DFT results

Within LDA, a CuInP₂S₆-type monolayer of AgInP₂Se₆ (relaxed from polar initial geometry, dipole pointing downward) (remark: the same calculation in r2SCAN+rVV10 missed its lab check) is found to have a height of the mobile cation above the layer's middle of 0.235 Å.
a CuInP2S6-type monolayer of CuInP2Se6 (at -4% biaxial strain, relaxed from a polar start, dipole pointing down) was studied in PBEsol (remark: the same calculation in r2SCAN+rVV10 missed its lab check; it has no polar well), where its height of the mobile cation above the layer's middle equals -0.002 Å.
Within r2SCAN+rVV10, a CuInP2S6-type monolayer of AgAlP2S6 (relaxed from a polar start, dipole pointing up) (remark: this method missed its lab check; it has no polar well) is found to have a height of the mobile cation above the layer's middle of 0.004 Å.
Within PBEsol, a CuInP₂S₆-type monolayer of AgLaP₂S₆ (relaxed from polar initial geometry, dipole pointing downward) (remark: the same calculation in r2SCAN+rVV10 missed its lab check) is found to have a height of the mobile cation above the layer's middle of 0.932 Å.